Computed values

| formula | space group | case | functional | remark | transverse orbital magnetoresistance Δρ/ρ (averaged over three axes, with field times mean free path at 100 T nm) [%] | transverse orbital magnetoresistance Δρ/ρ (averaged over three axes, with field times mean free path at 1000 T nm) [%] | longitudinal orbital magnetoresistance Δρ/ρ (averaged over three axes, with field times mean free path at 100 T nm) [%] | longitudinal orbital magnetoresistance Δρ/ρ (averaged over three axes, with field times mean free path at 1000 T nm) [%] |
|---|---|---|---|---|---|---|---|---|
| Ni$_4$ScAs$_2$ | P4$_2$/mnm, tetragonal | r2SCAN lattice parameters and atomic positions | LAK + Boltzmann transport with a constant mean free path | not checked against measurements | 3.0 | 55 | 1.5 | 19 |
| Ni$_2$YB$_2$ | C2/c, monoclinic | crystal structure from r²SCAN, cell edges b, c, a in order of increasing length | r2SCAN + Boltzmann transport with a constant mean free path | not checked against measurements | 1.4 | 43 | 0.66 | 18 |
| Al$_3$CuLa | I4mm, tetragonal | r2SCAN lattice parameters and atomic positions | r2SCAN + Boltzmann transport with a constant mean free path | not checked against measurements | 0.80 | 25 | 0.37 | 11 |
| SnRhY | P$\bar{6}$2m, hexagonal | r2SCAN lattice parameters and atomic positions | PBEsol + Boltzmann transport with a constant mean free path | not checked against measurements | 1.3 | 32 | 0.56 | 11 |
| TiRuP | P-62m | r2SCAN structure | r2SCAN + SOC + Boltzmann transport with a constant mean free path | not checked against measurements | 2.3 | 54 | 0.99 | 23 |
| ZrAl3-type InPd$_3$ | - | r2SCAN lattice parameters and atomic positions | r2SCAN + SOC + Boltzmann transport with a constant mean free path | not checked against measurements | 2.7 | 73 | 1.7 | 48 |
| enargite-type Cu$_3$SbS$_4$ | - | r2SCAN-relaxed structure, c < b < a | LAK + Boltzmann transport with a constant mean free path | not checked against measurements; its Fermi surface is small, so slight doping could change this greatly; it has a gap, or nearly one, in some functional, so may be no metal | 6.6 | 330 | 0.25 | 0.87 |
| CrB-type NbB | - | DFT-r2SCAN optimised structure, c$_0$ < a$_0$ < b$_0$ | r2SCAN + Boltzmann transport with a constant mean free path | not checked against measurements | 1.3 | 47 | 0.85 | 28 |
| Ba | Cmcm | r2SCAN structure, axes a < c < b | PBEsol + Boltzmann transport with a constant mean free path | not checked against measurements; the structure isn't fully relaxed; the lattice has imaginary phonons at 295 K in one or more functionals | 2.3 | 74 | 0.60 | 13 |
| HfP$_2$ | Pnma, orthorhombic | r2SCAN cell and atomic positions, with c > a > b | LAK + Boltzmann transport with a constant mean free path | not checked against measurements | 3.3 | 83 | 1.8 | 24 |
| Ti3AlN | Pm-3m | r2SCAN structure | LAK + Boltzmann transport with a constant mean free path | not checked against measurements; the lattice has imaginary phonons at 295 K in one or more functionals | 2.1 | 71 | 1.3 | 28 |
| D023-ZrGa3 | I4/mmm | r2SCAN structure | HSE06 + Boltzmann transport with a constant mean free path | not checked against measurements | 1.2 | 40 | 0.76 | 22 |
| Cu$_2$Lu | Imma, orthorhombic | r2SCAN-relaxed structure, a < b < c | r2SCAN + Boltzmann transport with a constant mean free path | not checked against measurements | 3.1 | 65 | 1.4 | 22 |
| Rh$_7$Sc$_4$Ge$_6$ | Im$\bar{3}$m, cubic | r2SCAN lattice parameters and atomic positions | r2SCAN + Boltzmann transport with a constant mean free path | not checked against measurements | 2.5 | 53 | 1.3 | 19 |
| SnGaCa | P6$_3$/mmc, hexagonal | r2SCAN lattice parameters and atomic positions | HSE06 + Boltzmann transport with a constant mean free path | not checked against measurements | 1.4 | 82 | 0.27 | 4.4 |
| Ga$_3$Zr$_2$ | Fdd2, orthorhombic | DFT-r2SCAN optimised structure, c$_0$ < a$_0$ < b$_0$ | PBEsol + Boltzmann transport with a constant mean free path | not checked against measurements | 1.4 | 37 | 0.51 | 14 |